{"formula": "ordered W0.5Mo0.5", "sg": "No. 74", "case": "(0 0 1)-oriented surface, 8.9 Å slab", "xc": "DFT (LDA)", "density of states within about 0.2 eV of the Fermi level [states/eV per atom]": 0.888}
{"formula": "Mg3ZnO4", "sg": "Pm-3m", "case": "Ag substituting for Zn, 1 in 4", "xc": "MACE-MPA-0 (machine-learned potential)", "substitution energy [eV]": 3.00}